Calculations on CsCl-type InY with optB88-vdW yield a C44 of 41.92 GPa and a νH of 0.351.
Calculations on ScYAl2O6 (P-3m1) with SevenNet-l3i5+D3(BJ) (machine-learned potential) yield a C44 of 130.3 GPa, a νH of 0.299, a polycrystalline P-wave velocity of 8.417 km/s, a transverse wave speed cT in a polycrystalline solid of 4.509 km/s and an elastic-constant Debye temperature TD of 672.0 K.
Calculations on La5PSb4 (I4/mmm) with PET-OMat-S (machine-learned potential) yield a C44 of 17.67 GPa, a νH of 0.274, a polycrystalline P-wave velocity of 3.899 km/s, a transverse wave speed cT in a polycrystalline solid of 2.174 km/s and an elastic-constant Debye temperature TD of 223.2 K.
With MACE-MPA-0 (machine-learned potential), we obtain for CaRh2Sn7 (I4/mmm) a C44 of 19.06 GPa, a νH of 0.331, a polycrystalline P-wave velocity of 3.584 km/s, a transverse wave speed cT in a polycrystalline solid of 1.803 km/s and an elastic-constant Debye temperature TD of 208.7 K.
With PET-MAD-S 1.6 (machine-learned potential), we obtain for Y2Sn (P4/nmm) a C44 of 31.04 GPa, a νH of 0.246, a polycrystalline P-wave velocity of 4.275 km/s, a transverse wave speed cT in a polycrystalline solid of 2.482 km/s and an elastic-constant Debye temperature TD of 265.9 K.
With PET-OMat-S (machine-learned potential), we obtain for AlIn4Sb3As2 (R3m) a C44 of 18.52 GPa, a νH of 0.296, an empirical Vickers hardness estimate of 3.105 GPa, a polycrystalline P-wave velocity of 3.719 km/s, a transverse wave speed cT in a polycrystalline solid of 2.003 km/s and an elastic-constant Debye temperature TD of 208.7 K.
With Stillinger-Weber (force field), we obtain for Cd2Hg6S5Te3 (P3m1) a C44 of 19.09 GPa, a νH of 0.337, a polycrystalline P-wave velocity of 3.295 km/s, a transverse wave speed cT in a polycrystalline solid of 1.633 km/s and an elastic-constant Debye temperature TD of 179.8 K.
With PBEsol, we obtain for ScCu2Zn (Fm-3m) a C44 of 49.04 GPa, a νH of 0.364, a polycrystalline P-wave velocity of 4.769 km/s, a transverse wave speed cT in a polycrystalline solid of 2.204 km/s and an elastic-constant Debye temperature TD of 305.4 K.
With PET-OMat-S (machine-learned potential), we obtain for SrAuP (I-4m2) a C44 of 25.21 GPa, a νH of 0.299, a polycrystalline P-wave velocity of 3.694 km/s, a transverse wave speed cT in a polycrystalline solid of 1.979 km/s and an elastic-constant Debye temperature TD of 228.9 K.
Calculations on U2PN2 (P-3m1) with PBEsol (remark: doubtful: the cells may be in different spin or electronic states, so their differences needn't come from the stated change) yield a C44 of 122.1 GPa.
Calculations on Mo3CoNi2Si3 (P3m1) with MACE-MPA-0 (machine-learned potential) yield a C44 of 32.39 GPa, a νH of 0.416, a polycrystalline P-wave velocity of 5.572 km/s, a transverse wave speed cT in a polycrystalline solid of 2.109 km/s and an elastic-constant Debye temperature TD of 292.8 K.
Calculations on Lu3NiGa2Mg3 (P-62m) with PET-OMat-S (machine-learned potential) yield a C44 of 59.62 GPa, a νH of 0.280, a polycrystalline P-wave velocity of 3.922 km/s, a transverse wave speed cT in a polycrystalline solid of 2.168 km/s and an elastic-constant Debye temperature TD of 261.5 K.